Calculated properties

* LiNbWO6 (space group P-42_1m), (100) slab, t_film = 4.7 Å: optB88-vdW theoretical band gap 3.58 eV
* ordered In0.8Ga0.2P0.6As0.4 (space group Imm2), (100) slab, t_film = 6.2 Å: HSEsol theoretical band gap 1.13 eV
* LaYBi (space group I4/mmm), (100) slab, t_film = 8.9 Å: SOGGA theoretical band gap 0.00 eV
* marcasite-type NiSe2 (space group Pnnm), (100) surface, 9.7 Å film: MS-PBEl theoretical band gap 0.00 eV
* VMoN2 (space group P-6m2), (11-20) surface, 7.0 Å film: HSE06 theoretical band gap 0.00 eV
* CaCuBi (space group P6_3mc), (10-10) slab, t_film = 11.9 Å: HSE06 (remark: doubtful) theoretical band gap 0.29 eV
* Rh5SiGe2 (space group Pmc2_1): GGA-PBEsol theoretical band gap 0.00 eV
* NiAs-type TiSe (space group P63/mmc), (11-20) surface, 5.0 Å film: HSE06 theoretical band gap 0.00 eV
* Sr3Al2O6 (space group I4/mmm), (101) slab, t_film = 11.0 Å: HSE06 theoretical band gap 3.67 eV [measured: bulk Sr3Al2O6 (Pa-3): band gap 6.3 eV]
* Ga2GeO5 (space group Cmcm): r²SCAN theoretical band gap 3.36 eV
* W5Ag (space group Cmmm): HSE06 theoretical band gap 0.00 eV
* TaIrO4 (space group C2/m), (100) slab, t_film = 5.9 Å: r²SCAN theoretical band gap 1.40 eV
* HfTa2Si2 (space group P4/mbm): mBEEF theoretical band gap 0.00 eV
* FePt2Ni8, (100) thin film, ~12 Å thick, indexed on the ordered crystal's axes: HSE12s theoretical band gap 0.00 eV
* Y2ScN3 (space group P-3m1), (11-20) slab, t_film = 8.4 Å: r2SCAN+SOC theoretical band gap 0.44 eV
* Zr3PtRhPdAlIn2 (space group Pm): GGA-PBEsol theoretical band gap 0.00 eV
* ScTa2Ru (space group Immm), (010) slab, t_film = 9.0 Å: HSE06 theoretical band gap 0.00 eV
* ordered Bi2Si0.5Ge0.5O5 (space group Cm): evGW@r2SCAN theoretical band gap 4.23 eV
* Mn2Sn3O8 (space group C2/m), (100) slab, t_film = 10.0 Å: GGA-PBEsol theoretical band gap 0.00 eV
* ordered Hf0.5Zr0.5SiO4 (space group I-4m2): HSEsol theoretical band gap 6.53 eV
* Cs2CaH4 (space group I4/mmm): revM06 theoretical band gap 5.58 eV
* BeZnS2 (space group Cm): HSE06 theoretical band gap 3.83 eV
* CrPt (space group P4/mmm): PBEsol+DMFT theoretical band gap 0.00 eV
* Mg5In6Al (space group Immm): HSE06 theoretical band gap 0.00 eV
* Cd2MgS3 (space group Cc): r2SCANh theoretical band gap 2.88 eV
* MgScS2 (space group R-3m), (11-20) slab, t_film = 3.6 Å: mBEEF theoretical band gap 0.00 eV
* ordered Ga0.4Al0.6 (space group R-3m), (10-11) slab, t_film = 7.5 Å: r2SCAN+SOC theoretical band gap 0.00 eV
* Ti2Nb3N5 (space group C2/m), (100) slab, t_film = 10.2 Å: mBEEF theoretical band gap 0.00 eV
* V2WCr3 (space group Cmmm): HSEsol theoretical band gap 0.00 eV
* PtAgCu5Al (space group R3m), (11-20) slab, t_film = 10.4 Å: r²SCAN theoretical band gap 0.00 eV
* L12 TaRh3 (space group Pm-3m), (111) surface, 13.3 Å film: WC+SOC theoretical band gap 0.00 eV
* RbK2OCl (space group P4/mbm): optB88-vdW theoretical band gap 0.94 eV